DFT results

Calculations on LiTm3In4 in P4/mmm with ab initio molecular dynamics (r²SCAN, at a learned potential's melting point) yield a volume of the solid at the calculated melting point from ab initio molecular dynamics of 25.23 Å³/atom. Calculations on RuTaSb in No. 216 with r²SCAN+rVV10 yield an enthalpy of formation of -0.46 eV per atom. In experiments on MgTe (phase not stated), the cohesive energy is 132 kcal/mol (four-coordinate structure). With diffusion Monte Carlo on cohesion (with LDA's fixed nodes), we obtain for MgTe in F-43m an atomisation energy per atom calculated with diffusion QMC of 3.12 eV per atom. Calculations on AgPbF6 in P-1 with HSE yield a calculated VBM–CBM gap of 2.45 eV. Measurements on SnZnSrSe4 (orthorhombic) find a density of 5.009 g/cm³ (X-ray density). Calculations on SnZnSrSe4 in No. 40 with r²SCAN+rVV10 yield a ρ of 4.99 g/cm^3, a decomposition energy ΔEd (compound minus competing phases) of 12 meV atom⁻¹ and a cohesive energy of 3.65 eV per atom. Calculations on SrH2Cl4 in Fdd2 with HSE yield a calculated min. direct gap of 7.01 eV. Calculations on Ti5Ge4 in No. 62 with r²SCAN yield an enthalpy of formation of -0.74 eV per atom. Calculations on the (0001) surface plane of InGeTe3 in No. 148 with r²SCAN+rVV10 yield a specific surface energy of 0.14 J/m2.